Formula  Symmetry  Method  Formation enthalpy [eV per atom]
SmPt2Ge2  P4/nmm  DFT (r2SCAN)  -0.98